Within LAK on r2SCAN geometries, an O atom (bonded to 3 In and 1 Zn; 3.03 Å from the defect) at interstitial H (charge -1; as H on metal; nearest metals In at 1.9 Å, In at 2.1 Å, Zn at 2.7 Å, Zn at 2.9 Å and In at 3.1 Å) in amorphous mixed oxide of indium, gallium and zinc in the atomic proportions 5:1:6 (remark: such values missed their lab check; a learned potential made the glass; usually not the lowest form at this charge; the sign means little, as η is near 1) is found to have a quadrupole coupling C_Q of ¹⁷O of -3.34 MHz.

Within r2SCAN with semicore states, an O atom (bonded to 1 In and 3 Zn at 1.93 to 2.11 Å) in amorphous In-Zn oxide (In:Zn = 1:5) (defect-free, quenched sample 6) (remark: such values missed their lab check; a learned potential made the glass) is found to have a quadrupole coupling C_Q of ¹⁷O of 2.27 MHz.

An O atom (bonded to 1 Ga and 3 Zn; 2.81 Å from the defect) at an O vacancy holding one H (charge -1; as H on metal; the missing O was bonded to 1 Ga and 3 Zn; nearest metals Ga at 1.7 Å, Zn at 1.8 Å, Zn at 2.3 Å, Zn at 2.6 Å and Zn at 3.1 Å) in amorphous Ga-Zn oxide (Ga:Zn = 1:5) was studied in LAK on r2SCAN geometries (remark: such values missed their lab check; a learned potential made the glass; it may ionize in a larger cell; metals trap two of the electrons, and in HSE06 such forms are almost never as stable as charge +1), where its quadrupole coupling C_Q of ¹⁷O equals 2.38 MHz.

Within LAK on r2SCAN geometries, an O atom (bonded to 3 Ga and 1 Zn at 1.88 to 2.14 Å) in amorphous Ga-Zn-O with Ga:Zn = 2:1 (undefected host, quenched structure no. 4) (remark: such values missed their lab check; a learned potential made the glass) is found to have a quadrupole coupling C_Q of ¹⁷O of 2.45 MHz.

An O atom (bonded to 1 Ga and 2 Zn; 3.43 Å from the defect) at interstitial H (charge +1; as a hydroxyl; nearest metals Zn at 2.3 Å, Ga at 2.6 Å, Ga at 2.6 Å, Zn at 2.6 Å and Zn at 2.7 Å) in amorphous Ga-Zn-O with Ga:Zn = 1:1 was studied in r²SCAN (remark: such values missed their lab check; a learned potential made the glass), where its quadrupole coupling C_Q of ¹⁷O equals 5.83 MHz and its field-gradient asymmetry η equals 0.48.

Within LAK on r2SCAN geometries, an O atom (bonded to 3 In and 1 Zn at 1.94 to 2.50 Å) in amorphous In-Zn-O with In:Zn = 2:1 (undefected host, quenched structure no. 7) (remark: such values missed their lab check; a learned potential made the glass) is found to have a quadrupole coupling C_Q of ¹⁷O of -2.20 MHz.

An O atom (bonded to 4 Zn; 2.93 Å from the defect) at interstitial H (charge -1; as H on metal; nearest metals Zn at 1.7 Å, Zn at 1.8 Å, Zn at 2.7 Å, Zn at 3.0 Å and Zn at 3.3 Å) in amorphous Ga-Zn-O with Ga:Zn = 1:2 was studied in HSE06 on r2SCAN geometries (remark: such values missed their lab check; a learned potential made the glass; usually not the lowest form at this charge; includes a lasting rearrangement of the glass), where its quadrupole coupling C_Q of ¹⁷O equals 1.92 MHz.

Within r²SCAN, an O atom (bonded to 4 Zn; 2.85 Å from the defect) at an O vacancy (charge 0; the missing O was bonded to 3 Zn; nearest metals Zn at 1.6 Å, Zn at 1.7 Å, Zn at 2.1 Å, Zn at 3.0 Å and Zn at 3.0 Å) in amorphous mixed oxide of indium, gallium and zinc in the atomic proportions 1:1:4 (remark: such values missed their lab check; a learned potential made the glass) is found to have a quadrupole coupling C_Q of ¹⁷O of 2.04 MHz and a field-gradient asymmetry η of 0.28.

An O atom (bonded to 2 In, 1 Ga and 1 Zn; 3.24 Å from the defect) at an O vacancy holding one H (charge -1; as H on metal; the missing O was bonded to 2 Ga and 1 Zn; nearest metals Ga at 1.4 Å, Zn at 1.9 Å, Ga at 2.3 Å, Ga at 3.0 Å and Zn at 3.4 Å) in amorphous form of InGaZnO4 was studied in LAK on r2SCAN geometries (remark: such values missed their lab check; a learned potential made the glass; it may ionize in a larger cell; metals trap two of the electrons, and in HSE06 such forms are almost never as stable as charge +1), where its quadrupole coupling C_Q of ¹⁷O equals 1.82 MHz.

An O atom (bonded to 3 Ga at 1.84 to 2.04 Å) in amorphous In-Ga-O with In:Ga = 1:2 (undefected host, quenched structure no. 8) was studied in LAK on r2SCAN geometries (remark: such values missed their lab check; a learned potential made the glass), where its quadrupole coupling C_Q of ¹⁷O equals 3.83 MHz.

Within r2SCAN with semicore states, an O atom (bonded to 1 In and 2 Ga at 1.86 to 2.14 Å) in amorphous mixed oxide of indium, gallium and zinc in the atomic proportions 1:4:1 (undefected host, quenched structure no. 6) (remark: such values missed their lab check; a learned potential made the glass) is found to have a quadrupole coupling C_Q of ¹⁷O of 5.70 MHz.

An O atom (bonded to 4 In; 3.91 Å from the defect) at interstitial H (charge -1; as a hydroxyl; nearest metals In at 2.5 Å, In at 2.5 Å, In at 2.6 Å, In at 2.9 Å and In at 2.9 Å) in amorphous In-Zn-O with In:Zn = 5:1 was studied in LAK on r2SCAN geometries (remark: such values missed their lab check; a learned potential made the glass; the structure isn't a minimum in HSE06; it may ionize in a larger cell; metals trap two of the electrons, and in HSE06 such forms are almost never as stable as charge +1; includes a lasting rearrangement of the glass), where its quadrupole coupling C_Q of ¹⁷O equals 2.26 MHz.

An O atom (bonded to 4 In; 3.21 Å from the defect) at an O vacancy holding two H (charge +2; as one H on metal and a hydroxyl; the missing O was bonded to 4 In; nearest metals In at 2.2 Å, In at 2.2 Å, In at 2.2 Å, In at 2.7 Å and In at 3.8 Å) in amorphous In-Ga oxide (In:Ga = 3:1) was studied in LAK on r2SCAN geometries (remark: such values missed their lab check; a learned potential made the glass), where its quadrupole coupling C_Q of ¹⁷O equals -1.84 MHz.

An O atom (bonded to 1 In, 1 Ga and 2 Zn; to 1 In, 1 Ga and 1 Zn without the defect; 3.65 Å from the defect) at an O vacancy with one H 3.6 Å away (charge -1; as H on metal; the missing O was bonded to 4 Zn; the metals nearest to the vacant site are Zn at 1.6 Å, In at 1.6 Å, Zn at 1.9 Å, Zn at 3.3 Å and Zn at 3.5 Å) in amorphous mixed oxide of indium, gallium and zinc in the atomic proportions 1:3:6 was studied in r²SCAN (remark: such values missed their lab check; a learned potential made the glass; metals trap two of the electrons, and in HSE06 such forms are almost never as stable as charge +1), where its quadrupole coupling C_Q of ¹⁷O equals 2.89 MHz and its field-gradient asymmetry η equals 0.77.

Within LAK on r2SCAN geometries, an O atom (bonded to 1 In and 2 Ga at 1.86 to 2.07 Å) in amorphous In-Ga-O with In:Ga = 1:5 (undefected host, quenched structure no. 4) (remark: such values missed their lab check; a learned potential made the glass) is found to have a quadrupole coupling C_Q of ¹⁷O of 5.37 MHz.

An O atom (bonded to 2 Ga and 2 Zn; 3.03 Å from the defect) at an O vacancy holding two H (charge 0; as two H on metals; the missing O was bonded to 2 In and 2 Ga; nearest metals Ga at 2.2 Å, In at 2.3 Å, In at 2.4 Å, Ga at 2.5 Å and In at 3.4 Å) in amorphous mixed oxide of indium, gallium and zinc in the atomic proportions 2:3:1 was studied in HSE06 on r2SCAN geometries (remark: such values missed their lab check; a learned potential made the glass), where its quadrupole coupling C_Q of ¹⁷O equals 3.67 MHz.

An O atom (bonded to 1 In and 3 Zn; 3.40 Å from the defect) at interstitial H (charge -1; as a hydroxyl; nearest metals Zn at 2.2 Å, Zn at 2.5 Å, Zn at 2.6 Å, In at 2.8 Å and In at 2.9 Å) in amorphous In-Zn-O with In:Zn = 1:2 was studied in HSE06 on r2SCAN geometries (remark: such values missed their lab check; a learned potential made the glass; it may ionize in a larger cell; metals trap two of the electrons, and in HSE06 such forms are almost never as stable as charge +1), where its quadrupole coupling C_Q of ¹⁷O equals 1.95 MHz.

An O atom (bonded to 1 In and 3 Zn; 1.83 Å from the defect) at interstitial H (charge +1; as a hydroxyl; nearest metals Zn at 2.5 Å, Zn at 2.6 Å, Zn at 2.6 Å, In at 2.6 Å and In at 2.8 Å) in amorphous In-Zn-O with In:Zn = 1:1 was studied in LAK on r2SCAN geometries (remark: such values missed their lab check; a learned potential made the glass), where its quadrupole coupling C_Q of ¹⁷O equals -2.95 MHz.

An O atom (bonded to 2 In and 1 Ga; 3.28 Å from the defect) at an O vacancy with one H 2.6 Å away (charge -1; as H on metal; the missing O was bonded to 2 In and 1 Ga; the metals nearest to the vacant site are Ga at 1.6 Å, In at 1.9 Å, In at 2.0 Å, Ga at 3.6 Å and In at 3.7 Å) in amorphous In-Ga-O with In:Ga = 1:1 was studied in HSE06 on r2SCAN geometries (remark: such values missed their lab check; a learned potential made the glass; metals trap two of the electrons, and in HSE06 such forms are almost never as stable as charge +1), where its quadrupole coupling C_Q of ¹⁷O equals 4.46 MHz.

Within LAK on r2SCAN geometries, an O atom (bonded to 2 In and 1 Ga at 1.86 to 2.20 Å) in amorphous In-Ga-Zn oxide (In:Ga:Zn = 3:2:1) (defect-free, quenched sample 7) (remark: such values missed their lab check; a learned potential made the glass) is found to have a quadrupole coupling C_Q of ¹⁷O of -3.18 MHz.

An O atom (bonded to 3 In at 2.09 to 2.16 Å) in amorphous In-Ga oxide (In:Ga = 2:1) (defect-free, quenched sample 3) was studied in LAK on r2SCAN geometries (remark: such values missed their lab check; a learned potential made the glass), where its quadrupole coupling C_Q of ¹⁷O equals 4.27 MHz.

Within LAK on r2SCAN geometries, an O atom (bonded to 1 In and 3 Zn; 2.61 Å from the defect) at an O vacancy holding one H (charge -1; as H on metal; the missing O was bonded to 3 In and 1 Zn; nearest metals In at 2.0 Å, In at 2.1 Å, Zn at 2.4 Å, Zn at 3.2 Å and Zn at 3.2 Å) in amorphous mixed oxide of indium, gallium and zinc in the atomic proportions 2:1:3 (remark: such values missed their lab check; a learned potential made the glass; it may ionize in a larger cell; metals trap two of the electrons, and in HSE06 such forms are almost never as stable as charge +1; includes a lasting rearrangement of the glass) is found to have a quadrupole coupling C_Q of ¹⁷O of 2.43 MHz.

Within LAK on r2SCAN geometries, an O atom (bonded to 1 In, 1 Ga and 1 Zn; 2.94 Å from the defect) at an O vacancy with one H 3.8 Å away (charge -1; as H on metal; the missing O was bonded to 3 Ga; the metals nearest to the vacant site are Ga at 1.4 Å, In at 2.1 Å, Zn at 2.4 Å, Ga at 3.3 Å and Ga at 3.4 Å) in amorphous mixed oxide of indium, gallium and zinc in the atomic proportions 1:3:2 (remark: such values missed their lab check; a learned potential made the glass; metals trap two of the electrons, and in HSE06 such forms are almost never as stable as charge +1) is found to have a quadrupole coupling C_Q of ¹⁷O of 4.70 MHz.

Within r2SCAN with semicore states, an O atom (bonded to 2 Ga and 1 Zn at 1.82 to 2.06 Å) in amorphous Ga-Zn-O with Ga:Zn = 5:1 (undefected host, quenched structure no. 7) (remark: such values missed their lab check; a learned potential made the glass) is found to have a quadrupole coupling C_Q of ¹⁷O of 4.49 MHz.